- ThCl4(100) [I41/amd]/Li2Se(111) [Fm-3m] interface: r²SCAN+rVV10 work of separation 0.122 J/m^2, minimum interfacial distance 2.55 angstrom, interface dipole Δ -0.0429 eV